Simulation summary

Al2SeSBrCl (space group Pm), 2 + 2 superlattice by mTASK (remark: doubtful) => electron effective mass 0.47 electron masses
ordered Fe2CoSi0.5Ge0.5 (space group P-4m2), (1+1) SL by WC => formation energy -0.29 eV per atom